Simulation summary

Within r2SCAN ΔSCF, an In atom (with a share of the trapped electrons; neighbours O at 2.15, 2.29, 2.31 and 2.54 Å; nearest metal In at 2.86 Å; 3.44 Å from the defect) at interstitial H (charge -1; as a hydroxyl; nearest metals In at 2.6 Å, Zn at 2.6 Å, Ga at 3.0 Å, Ga at 3.0 Å and Ga at 3.1 Å) in amorphous InGaZnO4 of low density (5.24 g/cm³) (remark: not checked against measurements; a learned potential made the glass; metals trap two of the electrons, and in HSE06 such forms are almost never as stable as charge +1; without the cell's charged background, about 0.2 eV higher per unit of positive charge) is found to have an In 3d core-level binding energy shift relative to the In average in the defect-free film of -0.22 eV.